We ran DFT (r2SCAN) on a (101̄0) slab of BaCa₃Pd (around 14 Å in thickness, indices relative to the ordered structure's axes, outermost Ba exchanged for Eu) and found that its E_vac − EF is 2.71 eV. We ran AM05 on the (001) facet of Au₆CuIn₂ (P4₂/mnm) (8.0 Å thick film) and found that its E_vac − EF is 4.29 eV. When the (110) facet of Cs₂TlMnCl₆ (Fm3̄m) (11.2 Å thick film) is calculated with HSE12s (remark: doubtful: this k-mesh is coarse for a metal), the E_vac − EF is 6.34 eV. We ran r²SCAN+rVV10 on a 2D form of ZrSnSe₄ (C2/m) (1 layer thick) (remark: doubtful) and found that its E_vac − EF is 6.17 eV. We ran DFT-PBEsol on the (100) facet of LaPd₂Sb₂ (P4/nmm) (9.3 Å thick film) and found that its E_vac − EF is 4.19 eV. When the (110) facet of Pd₄AgO₈ (C2/m) (10.4 Å thick film) is calculated with HSE12s, the E_vac − EF is 7.12 eV. We ran HSE03 on a (112̄0) slab of Hf₂ZnN (around 10 Å in thickness, indices relative to the ordered structure's axes, outermost Zn exchanged for Mg) (remark: doubtful: this k-mesh is coarse for a metal) and found that its E_vac − EF is 3.43 eV. We ran hybrid DFT (HSE06) on the (10-10) surface of Pd6Cu2Ge (P-62m) (6.3 Å film) (remark: doubtful) and found that its E_vac − EF is 4.66 eV. We ran HSE03 on the (100) facet of AgInBi (Immm) (6.2 Å thick film) and found that its E_vac − EF is 3.78 eV. We ran DFT (LDA) on a (010) slab of W₅Ag (thickness ≈ 14 Å, indexed as {100} in the underlying cubic cell) and found that its E_vac − EF is 4.10 eV. We ran hybrid DFT (HSE06) on the (112̄0) facet of Co₂AuCu₃Sn₆ (P312) (3.5 Å thick film) and found that its E_vac − EF is 4.62 eV. When the (010) facet of CaAs₂ (P2₁/m) (7.5 Å thick film) is calculated with DFT-PBEsol, the E_vac − EF is 3.73 eV. When the (010) facet of Zr₂CoNi (P2₁/m) (6.0 Å thick film) is calculated with DFT (LDA), the E_vac − EF is 4.21 eV. When the (010) facet of HfZrVN₃ (Imm2) (4.4 Å thick film) is calculated with hybrid DFT (HSE06), the E_vac − EF is 2.26 eV. When a 2D form of WV₃Se₈ (Cm) (number of layers: 2) is calculated with DFT (LDA) (remark: doubtful), the E_vac − EF is 5.70 eV. We ran DFT (r2SCAN) on the (010) surface of Cu2NiO3 (Pmmn) (9.3 Å film) (remark: not the ground state; doubtful) and found that its E_vac − EF is 4.84 eV.